Computed values

WN (Pm-3m), Ti on W's site | RPBE on r²SCAN geometries (remark: not checked against measurements) | heat of solution of titanium (references: bulk Ti and bulk W): -1.35 eV
an extra Ge atom in hydrogenated amorphous silicon nitride (SiN:H) with 20% H, charge 0, mean over cells' lowest sites | HSE06 on r²SCAN geometries (remark: not checked against measurements; the glass is a bond-switching model; the guest binds to a flaw of the glass in some cells) | solution energy with a gas-phase Ge atom as reference: -2.18 eV